{"formula": "orthorhombic Ga₂IrO₆", "sg": "Pnnm", "case": "+2% uniaxial strain along [100]", "xc": "PBEsol", "density of electronic states g(E) within roughly 0.4 eV on either side of the Fermi level [states/eV per atom]": 0.497, "total energy per atom referenced to zero strain [meV atom⁻¹]": 0.894, "stress along the uniaxial loading direction (positive for tension) [GPa]": 1.624}